{"compound": "Ru(0001) surface with a 1/4 ML p(2×2) oxygen adlayer in hcp hollow sites", "system": "surface Ru atom (bonded to 9 Ru, and to C of the adsorbate; 1.2 Å below the adsorbate-free surface's top heavy atom) beside the adsorbed product of the step RuCp2 → Ru(C5H5)* + C5H5*, surface coverage 0.99 nm⁻²", "method": "RPBE ΔSCF on r2SCAN+rVV10 geometries", "remark": "its lab check passed, but had no case like this; the product may have lower forms", "binding energy Eb of the ruthenium 3d5/2 level with respect to the Fermi energy after calibration to one experimental line [eV]": 279.68, "Ru 3d5/2 BE shift from the substrate signal [eV]": -0.31}